Computed values

InGaZnO4 (amorphous), Zn atom (neighbours O at 1.94, 2.00 and 2.00 Å; H at 1.61 Å; nearest metal Ga at 2.81 Å; 1.61 Å from the defect) at an O vacancy holding one H (charge -1; as H on metal; the missing O was bonded to 1 In, 1 Ga and 1 Zn; nearest metals In at 1.6 Å, Ga at 1.7 Å, Zn at 2.5 Å, Zn at 2.7 Å and Ga at 3.7 Å); r2SCAN (remark: not checked against measurements; a learned potential made the glass; metals trap two of the electrons, and in HSE06 such forms are almost never as stable as charge +1; without the cell's charged background, about 0.2 eV higher per unit of positive charge; with the core hole its sign may differ); initial-state ΔBE(Zn 1s) vs. the Zn mean in the defect-free film 0.67 eV; initial-state Zn 1s core-level shift (CLS) from the same atom's binding energy in the pristine structure 0.23 eV
amorphous InGaZnO_x (In/Ga/Zn molar ratio 1/1/4), Zn atom (bonded to 4 O; 3.98 Å from the defect) at interstitial H (charge -1; as H on metal; nearest metals Zn at 1.7 Å, Zn at 1.8 Å, Zn at 2.4 Å, Zn at 2.6 Å and Zn at 2.6 Å); r2SCAN (remark: not checked against measurements; a learned potential made the glass; usually not the lowest form at this charge; without the cell's charged background, about 0.2 eV higher per unit of positive charge; with the core hole its sign may differ); initial-state ΔBE(Zn 1s) vs. the Zn mean in the defect-free film 0.12 eV; initial-state Zn 1s core-level shift (CLS) from the same atom's binding energy in the pristine structure -0.19 eV
amorphous InGaZnO_x (In/Ga/Zn molar ratio 1/1/2), Zn atom (bonded to 4 O; to 5 O without the defect; 2.23 Å from the defect) at interstitial H (charge +1; as a hydroxyl; nearest metals Zn at 2.2 Å, Zn at 2.4 Å, Zn at 2.5 Å, Ga at 2.5 Å and In at 2.7 Å); r2SCAN (remark: not checked against measurements; a learned potential made the glass; without the cell's charged background, about 0.2 eV higher per unit of positive charge; with the core hole its sign may differ); initial-state ΔBE(Zn 1s) vs. the Zn mean in the defect-free film 0.04 eV; initial-state Zn 1s core-level shift (CLS) from the same atom's binding energy in the pristine structure 0.32 eV
amorphous In-Ga-Zn oxide (In:Ga:Zn = 4:2:3), Zn atom (bonded to 4 O; 3.03 Å from the defect) at interstitial H (charge -1; as H on metal; nearest metals In at 2.0 Å, In at 2.0 Å, In at 2.3 Å, Zn at 3.0 Å and Zn at 3.0 Å); r2SCAN (remark: not checked against measurements; a learned potential made the glass; usually not the lowest form at this charge; includes a lasting rearrangement of the glass; without the cell's charged background, about 0.2 eV higher per unit of positive charge; with the core hole its sign may differ); initial-state ΔBE(Zn 1s) vs. the Zn mean in the defect-free film -0.04 eV; initial-state Zn 1s core-level shift (CLS) from the same atom's binding energy in the pristine structure -0.57 eV
amorphous In-Ga-Zn oxide (In:Ga:Zn = 2:1:1), Zn atom (bonded to 4 O; 3.42 Å from the defect) at interstitial H (charge +1; as a hydroxyl; nearest metals Ga at 2.5 Å, Zn at 2.6 Å, In at 2.7 Å, Zn at 2.8 Å and In at 3.0 Å); r2SCAN (remark: not checked against measurements; a learned potential made the glass; includes a lasting rearrangement of the glass; without the cell's charged background, about 0.2 eV higher per unit of positive charge; with the core hole its sign may differ); initial-state ΔBE(Zn 1s) vs. the Zn mean in the defect-free film 0.24 eV; initial-state Zn 1s core-level shift (CLS) from the same atom's binding energy in the pristine structure 0.13 eV
amorphous In-Ga-Zn oxide (In:Ga:Zn = 1:3:2), Zn atom (bonded to 5 O; 2.28 Å from the defect) at an O vacancy holding one H (charge -1; as H on metal; the missing O was bonded to 2 In, 1 Ga and 1 Zn; nearest metals In at 2.0 Å, In at 2.2 Å, Ga at 2.2 Å, Zn at 2.3 Å and Ga at 3.5 Å); r2SCAN (remark: not checked against measurements; a learned potential made the glass; metals trap two of the electrons, and in HSE06 such forms are almost never as stable as charge +1; without the cell's charged background, about 0.2 eV higher per unit of positive charge; with the core hole its sign may differ); initial-state ΔBE(Zn 1s) vs. the Zn mean in the defect-free film -0.11 eV; initial-state Zn 1s core-level shift (CLS) from the same atom's binding energy in the pristine structure -0.05 eV
amorphous indium zinc oxide with an atomic In:Zn ratio of 1:3, Zn atom (bonded to 4 O; 2.41 Å from the defect) at interstitial H (charge +1; as a hydroxyl; nearest metals Zn at 2.1 Å, Zn at 2.4 Å, In at 2.6 Å, In at 2.7 Å and Zn at 2.7 Å); r2SCAN (remark: not checked against measurements; a learned potential made the glass; includes a lasting rearrangement of the glass; without the cell's charged background, about 0.2 eV higher per unit of positive charge; with the core hole its sign may differ); initial-state ΔBE(Zn 1s) vs. the Zn mean in the defect-free film 0.17 eV; initial-state Zn 1s core-level shift (CLS) from the same atom's binding energy in the pristine structure 0.32 eV
amorphous gallium zinc oxide with an atomic Ga:Zn ratio of 2:1, Zn atom (bonded to 4 O; 3.75 Å from the defect) at an O vacancy holding one H (charge +1; as H on metal; the missing O was bonded to 3 Ga; nearest metals Ga at 1.8 Å, Ga at 2.0 Å, Ga at 2.3 Å, Ga at 3.3 Å and Zn at 3.4 Å); r2SCAN (remark: not checked against measurements; a learned potential made the glass; without the cell's charged background, about 0.2 eV higher per unit of positive charge; with the core hole its sign may differ); initial-state ΔBE(Zn 1s) vs. the Zn mean in the defect-free film -0.01 eV; initial-state Zn 1s core-level shift (CLS) from the same atom's binding energy in the pristine structure 0.01 eV
amorphous indium zinc oxide with an atomic In:Zn ratio of 1:1, Zn atom (bonded to 4 O; 3.95 Å from the defect) at interstitial H (charge -1; as a hydroxyl; nearest metals Zn at 2.5 Å, Zn at 2.6 Å, Zn at 2.7 Å, In at 2.8 Å and Zn at 3.0 Å); r2SCAN (remark: not checked against measurements; a learned potential made the glass; it may ionize in a larger cell; metals trap two of the electrons, and in HSE06 such forms are almost never as stable as charge +1; includes a lasting rearrangement of the glass; without the cell's charged background, about 0.2 eV higher per unit of positive charge; with the core hole its sign may differ); initial-state ΔBE(Zn 1s) vs. the Zn mean in the defect-free film 0.24 eV; initial-state Zn 1s core-level shift (CLS) from the same atom's binding energy in the pristine structure -0.03 eV
amorphous indium zinc oxide with an atomic In:Zn ratio of 1:2, Zn atom (bonded to 4 O; 3.48 Å from the defect) at interstitial H (charge -1; as a hydroxyl; nearest metals Zn at 2.3 Å, Zn at 2.6 Å, Zn at 2.6 Å, Zn at 2.6 Å and Zn at 2.7 Å); r2SCAN (remark: not checked against measurements; a learned potential made the glass; it may ionize in a larger cell; metals trap two of the electrons, and in HSE06 such forms are almost never as stable as charge +1; without the cell's charged background, about 0.2 eV higher per unit of positive charge; with the core hole its sign may differ); initial-state ΔBE(Zn 1s) vs. the Zn mean in the defect-free film -0.03 eV; initial-state Zn 1s core-level shift (CLS) from the same atom's binding energy in the pristine structure 0.01 eV
amorphous In-Zn oxide (In:Zn = 5:1), Zn atom (bonded to 4 O; 3.36 Å from the defect) at an O vacancy holding two H (charge +2; as one H on metal and a hydroxyl; the missing O was bonded to 3 In; nearest metals In at 2.1 Å, In at 2.1 Å, In at 2.3 Å, In at 3.4 Å and In at 3.6 Å); r2SCAN (remark: not checked against measurements; a learned potential made the glass; includes a lasting rearrangement of the glass; without the cell's charged background, about 0.2 eV higher per unit of positive charge; with the core hole its sign may differ); initial-state ΔBE(Zn 1s) vs. the Zn mean in the defect-free film 0.21 eV; initial-state Zn 1s core-level shift (CLS) from the same atom's binding energy in the pristine structure 0.19 eV
amorphous InGaZnO_x (In/Ga/Zn molar ratio 1/3/6), Zn atom (bonded to 4 O; to 5 O without the defect; 2.53 Å from the defect) at an O vacancy (charge 0; the missing O was bonded to 2 Ga and 2 Zn; nearest metals Ga at 1.4 Å, Ga at 1.6 Å, Zn at 2.1 Å, Zn at 2.5 Å and Zn at 3.3 Å); r2SCAN (remark: not checked against measurements; a learned potential made the glass; with the core hole its sign may differ); initial-state ΔBE(Zn 1s) vs. the Zn mean in the defect-free film -0.20 eV; initial-state Zn 1s core-level shift (CLS) from the same atom's binding energy in the pristine structure 0.15 eV